Relaxed structures from a DFT study of Cd on Al's site at the threading edge (a-type) dislocation in AlN (P63mc)

They can include metastable forms and reference structures, such as a clean host or a free molecule. Learned potentials proposed many of the starting structures, and made any amorphous part.

The defect in the dipole's cell (Al339CdN340, charge +1, net moment 1.1 μB), relaxed in r2SCAN:
680
Lattice="26.4386 0 -0.0002 1.6211 26.9622 -0.0001 0 0 9.9566" pbc="T T T"
Al 23.322 19.06 0.044
N 6.082 8.875 1.845
N 8.926 9.106 1.83
N 22.123 16.197 1.848
N 20.744 18.932 1.837
N 18.977 0.145 1.902
N 22.242 0.151 1.896
N 15.699 0.263 1.899
N 25.564 0.302 1.894
N 2.444 0.477 1.894
N 12.382 0.455 1.896
N 5.762 0.648 1.898
N 9.059 0.69 1.904
N 17.403 2.847 1.896
N 20.62 2.8 1.893
N 23.849 2.844 1.894
N 0.685 2.981 1.894
N 14.15 2.979 1.899
N 3.996 3.161 1.897
N 10.827 3.195 1.892
N 7.369 3.378 1.909
N 19.068 5.49 1.889
N 22.216 5.481 1.889
N 15.925 5.582 1.892
N 25.385 5.556 1.891
N 2.148 5.713 1.895
N 12.772 5.748 1.884
N 5.381 5.95 1.903
N 8.55 6.438 1.893
N 17.611 8.238 1.883
N 20.653 8.172 1.882
N 23.704 8.206 1.882
N 26.731 8.339 1.881
N 14.602 8.388 1.885
N 3.254 8.558 1.876
N 11.645 8.566 1.88
N 19.168 10.907 1.875
N 22.153 10.882 1.875
N 25.125 10.993 1.877
N 16.214 11.062 1.879
N 1.61 11.22 1.878
N 13.289 11.262 1.881
N 4.507 11.472 1.868
N 10.446 11.59 1.865
N 7.43 11.672 1.856
N 20.66 13.562 1.867
N 23.612 13.627 1.871
N 17.737 13.725 1.874
N 26.506 13.894 1.881
N 14.829 13.953 1.88
N 2.989 14.11 1.875
N 11.934 14.198 1.874
N 5.936 14.29 1.869
N 8.948 14.314 1.87
N 19.24 16.351 1.864
N 16.363 16.633 1.879
N 24.959 16.571 1.888
N 1.464 16.756 1.88
N 13.443 16.847 1.878
N 4.428 16.93 1.876
N 7.442 17.003 1.875
N 10.462 16.974 1.876
N 17.98 19.287 1.876
N 23.31 19.253 1.907
N 26.288 19.381 1.884
N 15.045 19.493 1.88
N 2.847 19.555 1.878
N 12.033 19.626 1.881
N 5.904 19.661 1.88
N 8.976 19.684 1.88
N 20.315 21.758 1.906
N 16.994 22.03 1.895
N 27.521 22.115 1.888
N 13.775 22.22 1.891
N 4.262 22.262 1.887
N 7.433 22.34 1.887
N 10.598 22.326 1.889
N 22.231 24.399 1.917
N 18.888 24.505 1.904
N 25.616 24.587 1.894
N 15.556 24.726 1.897
N 2.507 24.78 1.89
N 5.787 24.931 1.892
N 12.269 24.923 1.896
N 9.034 24.997 1.895
N 24.397 21.979 1.989
Al 19.004 1.956 2.476
Al 22.239 1.964 2.473
Al 15.756 2.063 2.478
Al 25.515 2.096 2.473
Al 12.468 2.229 2.482
Al 2.377 2.265 2.475
Al 5.715 2.453 2.475
Al 9.062 2.515 2.479
Al 17.476 4.646 2.479
Al 20.639 4.6 2.476
Al 23.816 4.643 2.476
Al 0.585 4.771 2.477
Al 14.322 4.769 2.485
Al 3.827 4.948 2.477
Al 7.161 5.199 2.473
Al 19.114 7.285 2.48
Al 22.188 7.275 2.479
Al 25.26 7.349 2.48
Al 16.06 7.379 2.483
Al 1.857 7.499 2.482
Al 13.049 7.537 2.491
Al 4.811 7.71 2.479
Al 10.05 7.801 2.49
Al 7.579 8.044 2.458
Al 17.649 10.028 2.481
Al 20.655 9.958 2.479
Al 23.67 9.993 2.48
Al 26.654 10.132 2.48
Al 14.688 10.187 2.482
Al 3.145 10.355 2.477
Al 11.75 10.396 2.476
Al 6.03 10.633 2.475
Al 8.915 10.795 2.476
Al 19.159 12.681 2.478
Al 22.153 12.653 2.479
Al 25.129 12.774 2.481
Al 16.219 12.854 2.478
Al 1.598 13.019 2.478
Al 13.303 13.07 2.476
Al 4.513 13.249 2.476
Al 10.414 13.347 2.48
Al 7.444 13.418 2.478
Al 20.643 15.312 2.479
Al 23.635 15.386 2.484
Al 17.724 15.504 2.477
Al 26.499 15.693 2.482
Al 14.834 15.754 2.477
Al 2.995 15.894 2.478
Al 11.918 15.976 2.479
Al 5.952 16.059 2.477
Al 8.945 16.085 2.478
Al 22.12 17.902 2.476
Al 19.268 18.11 2.471
Al 16.441 18.431 2.477
Al 24.867 18.382 2.491
Al 1.4 18.541 2.477
Al 13.499 18.634 2.477
Al 4.403 18.711 2.474
Al 7.445 18.783 2.475
Al 10.488 18.756 2.476
Al 21.628 20.447 2.473
Al 18.512 21.022 2.464
Al 26.018 21.141 2.459
Al 2.716 21.336 2.463
Al 15.316 21.266 2.469
Al 5.866 21.445 2.471
Al 12.153 21.409 2.472
Al 9.009 21.469 2.473
Al 20.519 23.577 2.471
Al 23.975 23.722 2.491
Al 17.158 23.813 2.472
Al 27.341 23.89 2.459
Al 4.183 24.046 2.468
Al 13.865 24.009 2.472
Al 7.422 24.131 2.471
Al 10.632 24.117 2.473
Al 22.227 26.244 2.472
Al 18.936 26.32 2.474
Al 25.56 26.393 2.459
Al 15.622 26.516 2.475
Al 2.446 26.564 2.471
Al 5.755 26.724 2.472
Al 12.296 26.723 2.473
Al 9.035 26.8 2.472
Al 11.3 4.841 2.574
N 7.538 8.017 4.321
N 6.031 10.614 4.347
N 8.908 10.769 4.329
N 22.131 17.856 4.332
N 19.282 18.096 4.34
N 19.004 1.97 4.385
N 22.241 1.984 4.383
N 15.752 2.085 4.386
N 25.517 2.127 4.38
N 2.377 2.295 4.383
N 12.452 2.274 4.388
N 5.719 2.484 4.392
N 9.069 2.549 4.399
N 20.639 4.609 4.378
N 17.476 4.654 4.38
N 23.815 4.657 4.378
N 0.581 4.788 4.378
N 14.311 4.785 4.381
N 3.817 4.963 4.382
N 11.173 4.956 4.357
N 7.149 5.209 4.393
N 19.113 7.282 4.372
N 22.187 7.275 4.371
N 25.255 7.347 4.37
N 16.061 7.369 4.373
N 1.844 7.488 4.367
N 13.059 7.52 4.37
N 4.784 7.686 4.36
N 10.078 7.71 4.37
N 17.641 10.014 4.367
N 20.652 9.95 4.367
N 23.674 9.984 4.367
N 26.663 10.115 4.367
N 14.679 10.167 4.369
N 3.152 10.333 4.365
N 11.741 10.361 4.373
N 22.156 12.642 4.363
N 19.148 12.665 4.362
N 16.204 12.833 4.366
N 25.146 12.755 4.365
N 1.612 12.998 4.368
N 13.287 13.044 4.37
N 4.525 13.232 4.36
N 10.4 13.324 4.356
N 7.449 13.4 4.351
N 20.638 15.291 4.351
N 23.652 15.361 4.359
N 17.716 15.487 4.361
N 14.824 15.732 4.369
N 26.507 15.676 4.372
N 3.002 15.882 4.366
N 5.958 16.048 4.361
N 11.908 15.958 4.365
N 8.942 16.073 4.361
N 16.453 18.411 4.369
N 24.857 18.359 4.378
N 1.389 18.539 4.37
N 13.503 18.622 4.371
N 4.401 18.706 4.369
N 10.489 18.75 4.37
N 7.445 18.779 4.369
N 21.722 20.531 4.39
N 18.551 21.029 4.394
N 25.98 21.159 4.378
N 2.706 21.342 4.371
N 15.333 21.27 4.385
N 12.16 21.414 4.38
N 5.864 21.453 4.376
N 9.011 21.476 4.377
N 20.524 23.588 4.397
N 23.989 23.731 4.405
N 17.163 23.832 4.389
N 27.337 23.919 4.377
N 13.867 24.029 4.386
N 4.182 24.068 4.381
N 7.424 24.149 4.381
N 10.634 24.133 4.382
N 18.936 26.341 4.39
N 22.235 26.255 4.39
N 25.563 26.436 4.372
N 15.618 26.546 4.387
N 2.446 26.597 4.382
N 5.759 26.752 4.385
N 9.038 26.825 4.387
N 12.295 26.752 4.389
Al 12.757 5.748 4.947
Al 5.351 5.955 4.948
Al 8.503 6.503 4.935
Al 18.98 0.167 4.962
Al 22.248 0.186 4.962
Al 15.697 0.289 4.963
Al 25.572 0.346 4.96
Al 2.446 0.508 4.962
Al 12.379 0.486 4.962
Al 5.762 0.671 4.961
Al 9.055 0.707 4.961
Al 20.623 2.818 4.962
Al 17.407 2.863 4.962
Al 23.851 2.869 4.96
Al 0.685 3.008 4.96
Al 14.153 2.999 4.957
Al 3.99 3.184 4.959
Al 10.825 3.247 4.952
Al 7.36 3.397 4.958
Al 19.071 5.497 4.963
Al 22.216 5.49 4.962
Al 15.931 5.585 4.961
Al 25.38 5.566 4.96
Al 2.134 5.721 4.956
Al 17.611 8.231 4.967
Al 20.652 8.169 4.966
Al 23.703 8.202 4.966
Al 26.728 8.33 4.965
Al 14.605 8.378 4.968
Al 3.244 8.541 4.965
Al 11.639 8.544 4.965
Al 6.072 8.86 4.957
Al 8.909 9.064 4.952
Al 19.161 10.893 4.969
Al 22.155 10.869 4.969
Al 16.204 11.045 4.968
Al 25.135 10.977 4.969
Al 1.621 11.2 4.965
Al 13.278 11.241 4.967
Al 4.516 11.457 4.964
Al 10.425 11.563 4.967
Al 7.434 11.652 4.963
Al 20.654 13.541 4.971
Al 23.626 13.603 4.973
Al 17.723 13.705 4.968
Al 14.813 13.929 4.966
Al 26.523 13.871 4.967
Al 3.005 14.093 4.967
Al 11.914 14.175 4.967
Al 5.947 14.275 4.965
Al 8.943 14.301 4.964
Al 22.126 16.163 4.973
Al 19.236 16.332 4.968
Al 24.969 16.536 4.971
Al 16.353 16.608 4.967
Al 1.473 16.745 4.971
Al 13.432 16.827 4.969
Al 4.437 16.918 4.968
Al 7.444 16.995 4.966
Al 10.456 16.963 4.967
Al 20.783 18.911 4.959
Al 23.272 19.14 4.983
Al 18.006 19.261 4.971
Al 26.273 19.375 4.982
Al 15.057 19.477 4.972
Al 2.846 19.551 4.971
Al 12.037 19.619 4.969
Al 5.904 19.659 4.967
Al 8.977 19.682 4.967
Al 20.32 21.772 4.965
Al 17.002 22.041 4.967
Al 27.537 22.139 4.969
Al 13.778 22.23 4.967
Al 4.26 22.274 4.965
Al 7.434 22.349 4.965
Al 10.599 22.333 4.965
Al 22.221 24.434 4.97
Al 18.882 24.534 4.965
Al 25.663 24.676 4.967
Al 2.515 24.813 4.965
Al 15.554 24.751 4.965
Al 12.265 24.94 4.964
Al 5.789 24.952 4.963
Al 9.033 25.013 4.963
Al 24.515 22.087 5.056
N 6.082 8.875 6.823
N 8.926 9.106 6.808
N 4.506 11.473 6.846
N 10.446 11.59 6.843
N 7.43 11.672 6.834
N 20.66 13.562 6.845
N 23.612 13.627 6.849
N 5.936 14.29 6.847
N 8.948 14.314 6.848
N 22.123 16.197 6.829
N 19.241 16.352 6.843
N 20.749 18.935 6.82
N 26.283 19.386 6.846
N 18.979 0.145 6.874
N 22.246 0.151 6.879
N 15.699 0.263 6.877
N 25.566 0.309 6.87
N 2.445 0.479 6.872
N 12.382 0.454 6.874
N 5.762 0.648 6.877
N 9.059 0.69 6.882
N 17.404 2.847 6.873
N 20.621 2.8 6.872
N 23.849 2.845 6.872
N 0.687 2.983 6.872
N 14.15 2.979 6.877
N 3.996 3.161 6.876
N 10.827 3.195 6.871
N 7.369 3.378 6.887
N 19.068 5.49 6.868
N 22.216 5.481 6.867
N 15.925 5.582 6.87
N 25.385 5.556 6.869
N 2.148 5.714 6.873
N 12.773 5.748 6.862
N 5.381 5.95 6.881
N 8.551 6.438 6.871
N 17.611 8.238 6.861
N 20.653 8.173 6.86
N 23.704 8.207 6.86
N 26.731 8.339 6.859
N 14.602 8.388 6.863
N 3.254 8.559 6.854
N 11.645 8.566 6.858
N 19.168 10.907 6.854
N 22.153 10.882 6.854
N 25.125 10.993 6.855
N 16.214 11.062 6.858
N 1.61 11.221 6.856
N 13.289 11.262 6.859
N 17.737 13.725 6.853
N 26.505 13.896 6.859
N 14.829 13.953 6.858
N 2.989 14.111 6.853
N 11.934 14.198 6.852
N 16.364 16.633 6.857
N 24.957 16.574 6.864
N 1.463 16.76 6.855
N 13.443 16.847 6.856
N 4.427 16.93 6.854
N 7.442 17.003 6.853
N 10.462 16.974 6.854
N 17.987 19.287 6.854
N 23.301 19.271 6.868
N 15.048 19.492 6.858
N 2.845 19.557 6.859
N 12.034 19.625 6.859
N 5.903 19.661 6.858
N 8.976 19.684 6.859
N 20.315 21.759 6.884
N 16.996 22.029 6.874
N 24.418 21.997 6.862
N 27.533 22.122 6.853
N 13.776 22.22 6.87
N 4.262 22.261 6.863
N 7.434 22.34 6.865
N 10.598 22.325 6.867
N 22.22 24.4 6.875
N 18.887 24.505 6.882
N 25.646 24.617 6.862
N 15.556 24.726 6.875
N 2.512 24.783 6.87
N 5.788 24.931 6.87
N 12.269 24.923 6.874
N 9.034 24.997 6.873
Al 7.579 8.044 7.436
Al 21.66 20.461 7.419
Al 18.519 21.025 7.44
Al 15.318 21.266 7.447
Al 20.52 23.579 7.449
Al 4.185 24.046 7.449
Al 19.003 1.955 7.453
Al 22.24 1.965 7.454
Al 15.756 2.063 7.455
Al 25.517 2.1 7.455
Al 12.468 2.229 7.46
Al 2.378 2.266 7.454
Al 5.716 2.454 7.453
Al 9.062 2.515 7.457
Al 17.476 4.646 7.457
Al 20.639 4.6 7.455
Al 23.816 4.644 7.455
Al 0.586 4.772 7.456
Al 14.322 4.769 7.463
Al 3.827 4.948 7.455
Al 7.161 5.2 7.451
Al 19.114 7.285 7.458
Al 22.188 7.275 7.457
Al 25.26 7.349 7.458
Al 16.06 7.379 7.462
Al 1.857 7.5 7.46
Al 13.049 7.537 7.469
Al 4.811 7.71 7.457
Al 10.05 7.801 7.467
Al 17.649 10.028 7.459
Al 20.655 9.958 7.458
Al 23.67 9.993 7.458
Al 26.654 10.132 7.458
Al 14.688 10.187 7.46
Al 3.145 10.355 7.455
Al 11.75 10.396 7.454
Al 6.03 10.633 7.453
Al 8.915 10.795 7.454
Al 19.159 12.681 7.457
Al 22.153 12.653 7.457
Al 25.129 12.774 7.458
Al 16.219 12.854 7.457
Al 1.598 13.019 7.455
Al 13.303 13.071 7.454
Al 4.513 13.25 7.454
Al 10.414 13.347 7.458
Al 7.444 13.418 7.457
Al 20.643 15.312 7.457
Al 23.636 15.386 7.461
Al 17.725 15.504 7.456
Al 26.499 15.695 7.456
Al 14.835 15.755 7.455
Al 2.993 15.896 7.456
Al 11.919 15.976 7.457
Al 5.951 16.06 7.456
Al 8.945 16.085 7.456
Al 22.125 17.903 7.451
Al 19.272 18.109 7.454
Al 16.445 18.43 7.456
Al 24.865 18.385 7.458
Al 1.395 18.544 7.459
Al 13.5 18.634 7.455
Al 4.402 18.711 7.454
Al 7.445 18.783 7.454
Al 10.489 18.756 7.454
Al 26.016 21.149 7.461
Al 2.716 21.338 7.455
Al 5.866 21.445 7.45
Al 12.154 21.409 7.45
Al 9.009 21.469 7.451
Al 23.986 23.73 7.453
Al 17.158 23.813 7.45
Al 27.348 23.892 7.451
Al 13.865 24.009 7.45
Al 7.422 24.131 7.45
Al 10.632 24.116 7.451
Al 22.226 26.241 7.454
Al 18.937 26.32 7.451
Al 25.566 26.401 7.463
Al 15.622 26.516 7.453
Al 2.447 26.567 7.452
Al 5.756 26.724 7.45
Al 12.296 26.723 7.452
Al 9.036 26.8 7.451
Al 11.3 4.841 7.552
N 11.172 4.957 9.335
N 22.187 7.275 9.349
N 25.255 7.346 9.348
N 1.844 7.487 9.345
N 13.059 7.52 9.348
N 4.785 7.685 9.338
N 10.078 7.709 9.348
N 7.539 8.016 9.299
N 17.641 10.014 9.346
N 20.652 9.95 9.345
N 23.674 9.983 9.345
N 26.664 10.114 9.345
N 14.679 10.168 9.347
N 3.154 10.331 9.343
N 6.032 10.613 9.326
N 8.908 10.768 9.308
N 22.156 12.641 9.341
N 19.148 12.666 9.34
N 16.205 12.835 9.344
N 25.147 12.752 9.343
N 1.615 12.993 9.346
N 13.287 13.044 9.348
N 4.528 13.229 9.338
N 10.4 13.324 9.334
N 7.45 13.4 9.329
N 20.64 15.292 9.329
N 23.654 15.357 9.337
N 17.719 15.49 9.339
N 14.825 15.732 9.347
N 26.517 15.662 9.347
N 3.01 15.873 9.344
N 5.96 16.047 9.34
N 11.909 15.958 9.343
N 8.944 16.073 9.34
N 22.139 17.858 9.307
N 19.296 18.104 9.321
N 16.458 18.412 9.347
N 13.505 18.622 9.349
N 4.407 18.705 9.347
N 10.491 18.75 9.348
N 7.447 18.779 9.347
N 26.085 21.08 9.318
N 23.93 23.901 9.318
N 18.997 1.982 9.363
N 22.242 1.986 9.362
N 15.749 2.088 9.364
N 25.518 2.124 9.36
N 2.377 2.293 9.362
N 12.451 2.275 9.367
N 5.719 2.483 9.371
N 9.068 2.549 9.378
N 20.639 4.61 9.357
N 17.473 4.658 9.357
N 23.815 4.656 9.356
N 0.581 4.787 9.357
N 14.31 4.787 9.359
N 3.817 4.962 9.361
N 7.149 5.209 9.371
N 19.113 7.283 9.35
N 16.06 7.371 9.351
N 11.741 10.361 9.351
N 24.885 18.324 9.35
N 1.41 18.512 9.35
N 21.736 20.564 9.352
N 18.555 21.032 9.373
N 2.715 21.346 9.36
N 15.334 21.27 9.364
N 12.161 21.414 9.358
N 5.867 21.454 9.355
N 9.012 21.476 9.355
N 20.521 23.604 9.378
N 17.162 23.834 9.367
N 27.326 23.913 9.363
N 13.867 24.029 9.364
N 4.181 24.068 9.36
N 7.424 24.149 9.36
N 10.634 24.133 9.361
N 18.93 26.347 9.367
N 22.205 26.296 9.371
N 25.57 26.428 9.369
N 15.617 26.547 9.365
N 2.446 26.594 9.361
N 5.759 26.752 9.364
N 9.038 26.825 9.366
N 12.294 26.752 9.367
Cd 23.967 21.758 9.782
Al 18.968 0.184 9.942
Al 22.246 0.181 9.933
Al 15.694 0.292 9.941
Al 25.568 0.335 9.939
Al 2.444 0.505 9.94
Al 12.378 0.487 9.94
Al 5.761 0.671 9.939
Al 9.055 0.707 9.939
Al 20.622 2.818 9.939
Al 17.403 2.868 9.941
Al 23.851 2.866 9.938
Al 0.684 3.006 9.938
Al 14.152 3 9.936
Al 3.989 3.183 9.938
Al 10.824 3.248 9.931
Al 7.36 3.397 9.936
Al 19.071 5.497 9.941
Al 22.216 5.489 9.94
Al 15.929 5.588 9.94
Al 25.38 5.565 9.938
Al 2.134 5.72 9.935
Al 12.757 5.749 9.925
Al 5.351 5.955 9.926
Al 8.503 6.503 9.914
Al 17.611 8.232 9.945
Al 20.652 8.169 9.944
Al 23.703 8.202 9.944
Al 26.728 8.329 9.944
Al 14.605 8.379 9.947
Al 3.245 8.54 9.943
Al 11.639 8.545 9.944
Al 6.073 8.859 9.936
Al 8.909 9.064 9.931
Al 19.161 10.894 9.947
Al 22.155 10.869 9.948
Al 16.205 11.046 9.946
Al 25.136 10.975 9.947
Al 1.622 11.197 9.944
Al 13.278 11.241 9.945
Al 4.517 11.455 9.942
Al 10.425 11.563 9.945
Al 7.434 11.652 9.941
Al 20.655 13.542 9.949
Al 17.724 13.707 9.946
Al 14.813 13.929 9.945
Al 26.527 13.863 9.945
Al 3.008 14.088 9.945
Al 11.914 14.175 9.946
Al 5.948 14.275 9.943
Al 8.943 14.301 9.943
Al 22.128 16.16 9.95
Al 19.24 16.336 9.947
Al 16.354 16.609 9.946
Al 1.482 16.732 9.95
Al 13.433 16.827 9.947
Al 4.439 16.917 9.945
Al 7.445 16.995 9.944
Al 10.457 16.963 9.945
Al 20.801 18.927 9.936
Al 15.059 19.477 9.95
Al 2.848 19.55 9.945
Al 12.038 19.619 9.947
Al 5.906 19.66 9.945
Al 8.978 19.682 9.945
Al 20.312 21.789 9.941
Al 17.002 22.043 9.945
Al 27.499 22.119 9.939
Al 13.779 22.23 9.945
Al 4.26 22.274 9.943
Al 7.434 22.35 9.943
Al 10.6 22.333 9.944
Al 18.88 24.541 9.942
Al 22.228 24.476 9.937
Al 25.6 24.617 9.931
Al 2.503 24.804 9.94
Al 15.553 24.752 9.943
Al 12.265 24.94 9.942
Al 5.787 24.952 9.941
Al 9.033 25.013 9.941
Al 23.627 13.6 9.951
Al 24.984 16.514 9.95
Al 18.012 19.262 9.951
Al 26.298 19.364 9.953
